When KAlZr2O6 (Amm2) (started as Cm) is calculated with MACE-MPA-0 (machine-learned potential), the volume per atom is 19.0 Å³ per atom.
We ran GGA-PBEsol on ordered Hf0.25Ti0.75O2 (No. 65) (+1% uniaxial strain along [100]) and found that its calculated direct band gap is 1.954 eV.